Simulation summary

| Crystal | Space group | System | Theory | Average volume per atom [Å³/atom] |
|---|---|---|---|---|
| Ba₂AlTaO₆ | Fm3̄m | - | DFT (PBE) | 12.9 |
| Sc₆RuTe₂ | P6̄2m | - | DFT (PBE) | 22.2 |
| NeLiBr | P6₃mc | - | r²SCAN+D4 | 20.8 |
| Fe2Ni2SiP | P21/m | no spin | r2SCAN meta-GGA | 10.6 |
| CsMnFeF₆ | P4₁ | - | r2SCAN meta-GGA | 16.1 |
| K₃NbO₄ | I4̄3m | - | DFT (PBE) | 19.6 |
| Eu₃SeF₄ | R3̄m | - | DFT (PBE) | 19.8 |
| KPtTl | P4/nmm | - | r2SCAN meta-GGA | 28.6 |